[DFT-r2SCAN] trigonal AgNi₂InSb in P3m1, no. 156: formation energy from the elements = -0.10 eV per atom
[DFT-r2SCAN] tetragonal Sr₆CSeCl₆ in P4/mmm, no. 123: formation energy from the elements = -2.08 eV per atom
[DFT-PBEsol] monoclinic SrRu₂GeAs in Cm, no. 8 (remark: doubtful: it relaxed to a cell whose proportions differ from the given one's by over 8%): formation energy from the elements = -0.58 eV per atom
[DFT-r2SCAN] monoclinic Ni₃S in C2/m, no. 12: formation energy from the elements = -0.17 eV per atom
[DFT-PBEsol] rhombohedral La₂InTe in R3̄m, no. 166: formation energy from the elements = -0.95 eV per atom
[SevenNet-l3i5 (machine-learned potential)] trigonal MgIr₂Sn₂ in P3̄m1, no. 164: formation energy from the elements = -0.36 eV per atom
[vdW-DF-cx] tetragonal Ag₄Y₃SbO₄S₄ in I4mm, no. 107 (remark: doubtful: it includes the strain energy of another functional's geometry): formation energy from the elements = -1.87 eV per atom
[DFT-PBEsol] monoclinic manganese sulfate (MnSO₄) in C2/c, no. 15 (remark: not the ground state): formation energy from the elements = -1.43 eV per atom [experimental value: MnSO4 (Cmcm): formation enthalpy = -1065.3 kJ/mol (298 K)]
[DFT-r2SCAN] hexagonal UCuGa in P6₃/mmc, no. 194: formation energy from the elements = -0.22 eV per atom
[DFT-r2SCAN] hexagonal tin telluride (SnTe) in P6₃/mmc, no. 194: formation energy from the elements = -0.20 eV per atom [experimental value: SnTe (Fm-3m): formation enthalpy = -60.7 kJ/mol (298 K)]
[RPA@r2SCAN] tetragonal MoPd₂Cu in I4/mmm, no. 139: formation energy from the elements = 0.01 eV per atom
[DFT-r2SCAN] TaMo2N3 in R32: formation energy from the elements = -0.72 eV per atom